Formula; Space group; Case; Functional; Result; expt.
AlZr; P6̄m2; -; GGA-PBE; "calculated density 4.882 g/cc; avg. NN distance r_NN 3.035 angstrom; lattice constant a 3.069 angstrom; c-axis lattice parameter 4.928 angstrom; mean distance between the aluminum site and the 12 closest atoms 3.052 angstrom"; AlZr (Cmcm): density = 5.02 g/cm³ (X-ray density, Guinier X-ray diffraction)
BaSr2Ti3O9; P4/mmm; +1.6% biaxial strain in the (001) plane; HSE03; calculated bandgap energy 2.82 eV; -